In4Sb3Bi (P-43m) | mBEEF | cell volume per atom: 35.9 Å^3/atom
Cu2CdSnSe3Te (Cm), -1.5% biaxial strain in the (010) plane, other dimensions held | hybrid DFT (HSE06) | calculated VBM–CBM gap: 0.75 eV
Zr2CoNi (P21/m), +0.5% biaxial strain in the (001) plane | DFT (r2SCAN) | lattice constant a: 5.252 Å | b lattice parameter: 4.054 Å | c-axis lattice parameter: 6.461 Å | mass density: 7.643 g/cm³ | avg. NN distance r_NN: 2.632 Å | minimum first-shell distance around Co: 2.623 Å
ZnAlNO (Pmc21) | DFT (r2SCAN) | cell volume per atom: 11.0 Å^3/atom
Li3Ga (Fm-3m) | DFT (r2SCAN) | ΔE_f: -0.22 eV per atom
Y2CuAu (Fm-3m) | DFT-PBEsol | cell volume per atom: 21.4 Å^3/atom
germanium(II) oxide (Pca21) | BEEF-vdW | ΔE_f: -1.26 eV per atom; vs experiment: GeO (phase not stated): formation enthalpy -262 kJ/mol (298 K)
SrAuO2 (C2/m) | r2SCAN+D4 | ΔE_f: -1.71 eV per atom
B20 PdAl, shear strain of +1.5% between the [110] and [001] directions | MS-PBEl | density of states within about 0.2 eV of the Fermi energy: 0.260 states/eV per atom
Ba2MgAu (P4/mmm) | DFT-PBEsol | compression modulus: 25 GPa
MgZr3C (Pm-3m) | DFT (r2SCAN) | ρ(300 K): 34.1 micro-ohm cm
Cs2MgPbSe3S (Cm) | DFT (r2SCAN) | cell volume per atom: 33.3 Å^3/atom
Sn2GeSe3 (Cm) | hybrid DFT (HSE06) | cell volume per atom: 26.5 Å^3/atom
Zn2SnTe2Se2 (P2), pressurized to 2 GPa | hybrid DFT (HSE06) | cell volume per atom: 27.8 Å^3/atom
γ-SrRh2As2, +1.2% [001] uniaxial strain | DFT-PBEsol | cell volume per atom: 19.4 Å^3/atom
Sc3Ir2Sn3 (P-62m) | DFT-PBEsol (remark: without LO-TO splitting) | maximum zone-center phonon frequency (no LO-TO splitting): 255 cm^-1
Sc3SeS2 (Cmcm) | SevenNet-l3i5 (machine-learned potential) | speed of sound (shear waves, polycrystal): 3.058 km s⁻¹ | Debye temperature from elastic constants: 382.7 K
Li2LuYSe4 (P2/m) | WC | hole effective mass (harmonic mean over directions): 0.629 mₑ
In4Ga2P3As3 (P3m1) | HSEsol | calculated minimum vertical band gap: 0.683 eV
bismuth niobate (C2/c) | DFT-PBEsol | calculated VBM–CBM gap: 2.52 eV; vs experiment: BiNbO4 (phase not stated): band gap 2.6 eV
TaAl2Cu (P4/mmm) | DFT (r2SCAN) | density of states within about 0.2 eV of the Fermi energy: 0.243 states/eV per atom | Fermi-surface average of v_F: 6.850 10⁵ m/s | direction-averaged ω_p: 5.114 eV | basal-plane Drude plasma energy ħω_p: 4.990 eV | free-carrier plasma energy in the c direction: 5.351 eV | (ρλ)_avg over directions: 15.75 10⁻¹⁶ Ω m²
Cu2CdSiS2Se2 (C2) | hybrid DFT (HSE06) | cell volume per atom: 21.0 Å^3/atom
RbMg4P2As (P4/mmm) | DFT (LDA) | cell volume per atom: 23.6 Å^3/atom
LaAl2B2 (P-3m1) | r2SCAN+D3(BJ) | ΔE_f: -0.19 eV per atom
Rb2Sb2STe2Se (P1) | DFT-PBEsol | cell volume per atom: 37.2 Å^3/atom
Mo2WRh5 (Amm2) | DFT (LDA) | density of states within about 0.4 eV of the Fermi energy: 0.784 states/eV per atom
YHfGe (P4/nmm) | DFT (r2SCAN) | cell volume per atom: 22.8 Å^3/atom
Hf2TiN (Immm) | rVV10 | calculated VBM–CBM gap: 0.00 eV
MoAlSb (I4mm) | hybrid DFT (HSE06) | density of states within about 0.2 eV of the Fermi energy: 0.051 states/eV per atom
VTi3 (Fm-3m) | WC (remark: doubtful) | density of states within about 0.2 eV of the Fermi energy: 1.509 states/eV per atom | Fermi-surface average of v_F: 2.450 10⁵ m/s | highest spin magnetic moment among all atomic sites: 1.534 μB
CaHfIr (P4/nmm) | hybrid DFT (HSE06) | calculated VBM–CBM gap: 0.00 eV
Hg2GeSnBi4 (I-4) | DFT (r2SCAN) | density of states within about 0.2 eV of the Fermi energy: 0.155 states/eV per atom